First-principles data

compound; system; method; remark; result
alpha-Al2O3; silicon on the aluminum site complexed with nitrogen on the oxygen site, charge +1, spin 1/2, about C1 symmetry, nucleus: O with 1 Si at 1.86 Å and 3 Al at 1.89 to 2.01 Å, 2.56 Å from the atom with the most spin; r²SCAN on HSE06 geometries; in a test radical the isotropic part was over 25% off the all-electron value; "isotropic part of the ¹⁷O hyperfine tensor -9.17 MHz; electron–nuclear dipolar coupling constant T for ¹⁷O (A∥ = A_iso + 2T) -6.51 MHz"
monoclinic HfO2; silicon on the hafnium site complexed with aluminum on the hafnium site, charge 0, spin 1/2, about C1 symmetry, nucleus: O with 4 Hf at 2.14 to 2.32 Å, 2.49 Å from the atom with the most spin; HSE; a lower, rearranged state exists; "isotropic part of the ¹⁷O hyperfine tensor -14.3 MHz; electron–nuclear dipolar coupling constant T for ¹⁷O (A∥ = A_iso + 2T) -7.06 MHz; ¹⁷O CQ -0.80 MHz; electric field gradient asymmetry parameter 0.39; Voronoi spin population of the atom 0.039 electrons; Ns↑ − Ns↓ in the atom's PAW sphere 0.002 electrons"